Calculations on Pt2NiZn [C2/m] with PET-OMat-S (machine-learned potential) yield a volume of 14 Å³ per atom.